formula; symmetry; case; method; remark; result
CdAlSbS; P3m1; -; DFT (r2SCAN); -; E_form -0.6 eV per atom
tetragonal MgHg4Te5; I-4m2, #119; -; the study of doping limits (r2SCAN+rVV10, against HSE06's band edges); -; "upper limit of the Fermi level under n-type doping, measured down from the CBM -0.42 eV; p-type pinning energy relative to the VBM -0.13 eV"
orthorhombic Ti5Ni2Zn4; Pbam, #55; -; DFT (r2SCAN); -; E_form -0.3 eV per atom
BaRh3Si2; Imma; (101) surface; DFT (r2SCAN); -; surface formation energy 1.3 J m-2
orthorhombic La3Pd3Zn8; Immm, #71; -; DFT-PBEsol; -; "G-modulus 33 GPa; E-modulus 88 GPa"
triclinic samarium selenite; P-1, #2; -; hybrid DFT (HSE06); 4f levels left out; calculated bandgap 5.3 eV
tetragonal NdZnSbO; P4/nmm, #129; -; r2SCAN+rVV10; -; volume 20 Å³ per atom
tetragonal Rb2ZnSnS4; I-4, #82; -; DFT (r2SCAN); -; calculated bandgap 2.4 eV
orthorhombic ScNbP; Pnma, #62; (101) surface plane; DFT (r2SCAN); -; surface formation energy 1.8 J m-2
orthorhombic Fe2Ir; Cmcm, #63; (010) surface plane; DFT (r2SCAN); -; surface formation energy 2.2 J m-2
orthorhombic La3Ni; Pnma, #62; -; DFT (r2SCAN); the magnetic order is undecided; net magnetization 0.1 μB per atom
tetragonal Pb16Ti15TaO48; I4mm, #107; -; DFT (r2SCAN); -; net magnetization 0.0 μB per atom
η-Mo3Co3C; -; -; DFT (r2SCAN); -; "maximum on-site magnetic moment 1.91 μ_B; magnetisation μ0M 0.80 T; Fermi-level spin polarization magnitude 13 %; E(lowest non-FM order) − E(FM) 68 meV per magnetic atom"
Na2BaHg2O4; P4/nbm; -; DFT (r2SCAN); -; E_form -1.3 eV per atom
cubic KSrNb2O6; Fm-3m, #225; -; DFT (r2SCAN); -; net magnetization 0.0 μB per atom
hexagonal PrCd3P3; P63/mmc, #194; -; r2SCAN+rVV10; 4f moments left out; net magnetization 0.0 μB per atom